When ordered Ba0.5Sr0.5AgSF (space group #99) is calculated with r2SCAN meta-GGA, the powder d is 1.67 pm/V, the largest d with pump and harmonic polarised alike is 1.98 pm/V and the Miller ratio is 0.033 pm/V.